DFT results

We ran r2SCAN+rVV10 on c-zirconium(IV) oxide and found that its magnetic moment per atom is 0.0 μB per atom.
We ran r2SCAN+rVV10 on the Hg-Tl compound Hg2Tl7 (P-3m1) and found that its magnetic moment per atom is 0.0 μB per atom.
When SrSnS3 (strontium tin sulfide) (Pnma) is calculated with HSE06+D3, the magnetic moment per atom is 0.0 μB per atom.
When Nd5TeSe4 (C2/m) is calculated with r2SCAN+rVV10 (remark: 4f moments left out), the magnetic moment per atom is 0.0 μB per atom.
When Sc4AuS2 (scandium gold sulfide) (Cmcm) is calculated with r2SCAN, the magnetic moment per atom is 0.0 μB per atom.
We ran B3LYP on La7Ag8IrO16 (R-3m) and found that its magnetic moment per atom is 0.0 μB per atom.
When RbSbTe2 (R-3m) is calculated with r2SCAN+rVV10, the magnetic moment per atom is 0.0 μB per atom.
When Ba2YIrO6 (barium yttrium iridium oxide) (Fm-3m) is calculated with r2SCAN, the magnetic moment per atom is 0.2 μB per atom.
We ran r2SCAN+rVV10 on Ba6Al2O8(O2) (I4/m) and found that its magnetic moment per atom is 0.0 μB per atom.
We ran r2SCAN on Gd2Si2O7 (P21/c) (remark: the magnetic order is undecided) and found that its magnetic moment per atom is 0.0 μB per atom.
We ran optB86b-vdW on CaSn4Te5 (calcium tin telluride) (I4/mmm) and found that its magnetic moment per atom is 0.0 μB per atom.
We ran r2SCAN on the Zr-Fe-Pt compound Zr4FePt (I422) and found that its magnetic moment per atom is 0.4 μB per atom.
We ran r2SCAN on Bi7Ga16MoS32 (bismuth gallium molybdenum sulfide) (I4) (remark: the magnetic order is undecided) and found that its magnetic moment per atom is 0.1 μB per atom.
When Sc2SbS (R-3m) is calculated with PBEsol, the magnetic moment per atom is 0.0 μB per atom.
We ran r2SCAN+rVV10 on the Sc-Ir-Ga compound ScIr2Ga7 (I4/mmm) and found that its magnetic moment per atom is 0.0 μB per atom.
When Ta4W5 (I4/mmm) is calculated with r2SCAN, the magnetic moment per atom is 0.0 μB per atom.
When ZrTa2Se6 (zirconium tantalum selenide) (C2/m) is calculated with r2SCAN+D4, the magnetic moment per atom is 0.0 μB per atom.
When PtCu3 (Pm-3m) is calculated with r2SCAN, the magnetic moment per atom is 0.0 μB per atom.
We ran r2SCAN+rVV10 on V3WSb4O20 (P2) and found that its magnetic moment per atom is 0.0 μB per atom.
When Y2IrO6 (yttrium iridium oxide) (P212121) is calculated with r2SCAN, the magnetic moment per atom is 0.0 μB per atom.
We ran r2SCAN+rVV10 on Ag8BiTe6 (silver bismuth telluride) (R-3) and found that its magnetic moment per atom is 0.0 μB per atom.
We ran r2SCAN on the Ta-Nb-Re compound Ta4NbRe3 (Pmmm) and found that its magnetic moment per atom is 0.0 μB per atom.
When ScPtSi (Pnma) is calculated with r2SCAN, the magnetic moment per atom is 0.0 μB per atom.
When the Tb-Zn-Tl compound Tb5Zn4Tl (P4/mmm) is calculated with r2SCAN (remark: 4f moments left out; the magnetic order is undecided), the magnetic moment per atom is 0.0 μB per atom.